DFT results

ωB97M-V//ωB97X-D3(BJ) gives the gas-phase dissociative ionization e⁻ + SiH(OMe)2 → SiH(OMe)⁺ + OCH3 + 2 e⁻ (remark: not checked against measurements) a thermochemical threshold energy at 0 K of 11.57 eV.

HSE06 on r²SCAN geometries gives an O atom (neighbours Zn at 1.97 Å (which has 4 O), In at 2.13 Å (4 O), Zn at 2.23 Å (5 O), In at 2.23 Å (4 O); 2.23 Å from the defect) at an O vacancy (charge +1; the missing O was bonded to 3 In; nearest metals In at 2.0 Å, In at 2.0 Å, In at 2.2 Å, Zn at 3.2 Å and Zn at 3.2 Å) in amorphous In-Zn oxide (In:Zn = 1:5) (remark: not checked against measurements; a learned potential made the glass; it may ionize in a larger cell; this form is never the stable one in HSE06) an isotropic ¹⁷O hyperfine coupling of -67.7 MHz, a principal ¹⁷O hyperfine value (smallest in size) of -54.4 MHz, a principal ¹⁷O hyperfine value (middle in size) of -55.9 MHz and a principal ¹⁷O hyperfine value (largest in size) of -92.8 MHz.

TASK predicts that near-interface V_O, monoclinic HfO₂(001) on amorphous SiO₂ (6.2 Å from interface 1 in a-SiO₂, coordinated by 2 Si) (remark: one site in one model; includes a wider rearrangement of the stack; not converged with the cell's size; the same calculation in HSE06 missed its lab check) has an effective correlation energy U (charge +1) of -5.70 eV.

r²SCAN+rVV10 predicts that acetylacetone (enol) adsorbed on bare α-Al2O3(0001) (0.73 intact molecules per nm²) (remark: at best metastable, as a reacted form is lower in r2SCAN+rVV10) has an adsorption energy (negative if bound) of -2.11 eV.

r²SCAN+rVV10 gives the band of the antisymmetric N-H stretch of NH2 bonded to Si (the higher in wavenumber of 2 such; one mode per cell) on amorphous Si3N4 with 4.3 NH2 and 4.3 NH per nm² (1.2 nm² cell) (remark: not checked against measurements; one small patch, and a learned potential made the glass) an infrared intensity (per cell, field normal to the surface) of 3.3 km/mol.

CCSD(T)//PBE0-D3(BJ) gives the gas-phase reaction Li(OEt) → Li(OH) + C2H4 (remark: not checked against measurements) an activation enthalpy at 298 K (one step) of 244.0 kJ/mol.

CCSD(T)//ωB97X-D3(BJ) gives dissociative ionization of gaseous MoO₂S into MoOS + O⁺ + 2 e⁻ by electron impact (remark: not checked against measurements; some of this molecule's thresholds have a large triples correction) a thermochemical threshold energy at 0 K of 19.44 eV.

RPBE//r²SCAN+rVV10 predicts that the etch step *WI3 + *I → WI4(g) (the W is an adatom, and takes I from the terrace) on W(110) with 0.9 I per nm² on its terrace (1.13 nm² cell) (remark: not checked against measurements; the initial surface has a lower form) has a reaction energy (to the adsorbed product in its lowest form found) of 0.60 eV.

PBE0-D3(BJ)//ωB97X-D3(BJ) gives the reactant complex for gas-phase oxidative addition of SiH₂Cl₂ to W(CO)₅ to give W(SiH₂Cl)Cl(CO)₅ (2S+1 = 1) (remark: not checked against measurements) an enthalpy at 298 K relative to the separated reactants of -98.5 kJ/mol.

harmonic transition-state theory on rev-vdW-DF2 gives the reaction CHCHCHCC* → CCHCHCC* + H* on Ru(10-11) (remark: this method missed its lab check on barriers) a log10 of the forward rate constant in s⁻¹ (200 °C) of 10.4, a log10 of the forward rate constant in s⁻¹ (300 °C) of 11.0, a log10 of the forward rate constant in s⁻¹ (400 °C) of 11.3 and a log10 of the backward rate constant in s⁻¹ (300 °C, per site at unit coverages) of 6.9.

DFT (r2SCAN) predicts that interstitial H in amorphous In-Ga-Zn oxide (In:Ga:Zn = 1:3:2) (charge -1, as a hydroxyl whose O is bonded to Ga at 2.00 Å, In at 2.38 Å, with the next O 2.24 Å from H) (remark: a learned potential made the glass; this method's wavenumbers just missed their lab check) has a harmonic O-H stretch wavenumber of 3721 cm-1, a O-H bond length of 0.966 Å and a Bader charge of H of 0.54 e.

PBEsol + defect scattering theory predicts that Ta_{Ir} in Ir [Fm3̄m] (remark: spin-orbit coupling would change it) has a residual resistivity in the dilute limit of 2.53 μΩ cm per at.%.